Within PBEsol, the band of the symmetric Si-C stretch of CH3 bonded to Si (mixed with the symmetric Si-O stretch of O bonded to two Si; one mode per cell) at the reacting site after the step O-H* + SiMe3(NMe2) → O-SiMe3* + HNMe2 on α-quartz SiO<sub>2</sub>(0001) with 9.7 geminal SiOH/nm² (1.4 nm² cell) (remark: the product may have lower forms) is found to have a d<sub>avg</sub> of the bonds involved in the stretching mode of 1.862 Å.
The band of the Si-H stretch of SiH bonded to three Si (mixed with the As-H stretch of AsH2 bonded to Ge; 2 modes per cell) at the reacting site after the step AsH3(g) → AsH2* + H* (at two bonded surface atoms (bare Ge and bare Ge)) on otherwise hydrogen-terminated Si(110) surface (1.3 nm² cell) was studied in r2SCAN+rVV10 (remark: the product may have lower forms), where its d<sub>avg</sub> of the bonds involved in the stretching mode equals 1.492 Å, its Cartesian force constant of the bonded pair projected onto the bond axis equals 16.0 eV/Å² and its contrib. of named motion to band equals 73 %.
The band of the antisymmetric Mo-C stretch of C bonded to three Mo, O and W (the 2nd highest in wavenumber of 3 such; one mode per cell) at the reacting site after the step W(CO)6 → W(CO)5* + CO* on uncovered (110) face of molybdenum (1.1 nm² cell) was studied in rev-vdW-DF2 (remark: the product may have lower forms), where its d<sub>avg</sub> of the bonds involved in the stretching mode equals 2.238 Å.
Within r2SCAN+rVV10, the band of the O-H stretch of hydrogen-bonded OH bonded to two Hf (one mode per cell) at the reacting site before the step N-H* + SiMe3(NMe2) → N-SiMe3* + HNMe2 on aminated monoclinic HfO<sub>2</sub>(001) with 3.8 bridging NH<sub>2</sub> and 3.8 bridging OH per square nanometre (1.1 nm² cell) is found to have a d<sub>avg</sub> of the bonds involved in the stretching mode of 0.997 Å, a Cartesian force constant of the bonded pair projected onto the bond axis of 33.4 eV/Å² and a hydrogen-bonding distance r(H···O) of 1.70 Å.
Within rev-vdW-DF2, the band of the C-H stretch of CH3 bonded to Si and W (the lower in wavenumber of 2 such; 2 modes per cell) at the reacting site after the step SiMe3(NMe2) → SiMe3* + NMe2* on uncovered (110) face of tungsten (1.1 nm² cell) (remark: the product may have lower forms) is found to have a d<sub>avg</sub> of the bonds involved in the stretching mode of 1.138 Å.
Within PBEsol, the band of the Si-N stretch of NH bonded to two Si (mixed with the Si-N stretch of NH2 bonded to Si; one mode per cell) at the reacting site before the step N-H* + Hf(NMe2)4 → N-Hf(NMe2)3* + HNMe2 on amorphous Si<sub>3</sub>N<sub>4</sub> with 4.3 NH<sub>2</sub>/nm² and 4.3 NH/nm² (1.2 nm² cell) (remark: one small patch, and a learned potential made the glass) is found to have a d<sub>avg</sub> of the bonds involved in the stretching mode of 1.719 Å.
Within rev-vdW-DF2, the band of the Al-O stretch of OH bonded to Al and Hf (one mode per cell) at the reacting site after the step O-H* + HfCl4 → O-HfCl3* + HCl on a-Al<sub>2</sub>O<sub>3</sub> surface at a coverage of 7.2 OH/nm² (1.1 nm² cell) (remark: one small patch, and a learned potential made the glass; other bonds also changed, which the equation doesn't show; the product may have lower forms) is found to have a d<sub>avg</sub> of the bonds involved in the stretching mode of 1.829 Å.
The band of the O-H stretch of hydrogen-bonded OH bonded to Ga and In (one mode per cell) at the reacting site after the step O-H* + O-AlCl2* → (O)2AlCl* + HCl (earlier: AlCl3 monomer binds at O-H and loses Cl as HCl) on amorphous InGaZnO4 with 6.9 OH per nm² (1.2 nm² cell) was studied in PBEsol (remark: one small patch, and a learned potential made the glass; other bonds also changed, which the equation doesn't show; the product may have lower forms), where its d<sub>avg</sub> of the bonds involved in the stretching mode equals 1.028 Å.
The band of the symmetric Ru-Ti stretch of Ti bonded to two Cl and four Ru (mixed with the symmetric Ti-Cl stretch of Cl bonded to Ru and Ti; one mode per cell) at the reacting site after the step TiCl3* → TiCl2* + Cl* (earlier: TiCl4 dissociates at its bond to Cl) on uncovered (0001) face of ruthenium (1.0 nm² cell) was studied in r2SCAN+rVV10 (remark: the product may have lower forms), where its d<sub>avg</sub> of the bonds involved in the stretching mode equals 2.438 Å, its Cartesian force constant of the bonded pair projected onto the bond axis equals 4.4 eV/Å² and its contrib. of named motion to band equals 35 %.
The band of the antisymmetric N-H stretch of weakly hydrogen-bonded NH2 bonded to Ga and Hf (one mode per cell) at the reacting site after the step N-H* + HfCl4 → N-HfCl3* + HCl on GaN(10-10), with one NH2 on each top Ga and one H on each top N (1.0 nm² cell) was studied in rev-vdW-DF2 (remark: the product may have lower forms), where its d<sub>avg</sub> of the bonds involved in the stretching mode equals 1.030 Å.
The band of the C-C stretch of CH bonded to two C and Pt (mixed with the bend of CH bonded to two C and Pt; the 3rd highest in wavenumber of 3 such; one mode per cell) at the reacting site after the step Pt(MeCp)Me3 → C9H15Pt* + H* (Pt(MeCp)Me3 dissociates at a C-H bond of the ring's methyl) on uncovered (111) face of iridium (1.0 nm² cell) was studied in r2SCAN+rVV10 (remark: the product may have lower forms), where its d<sub>avg</sub> of the bonds involved in the stretching mode equals 1.467 Å, its Cartesian force constant of the bonded pair projected onto the bond axis equals 21.5 eV/Å² and its contrib. of named motion to band equals 28 %.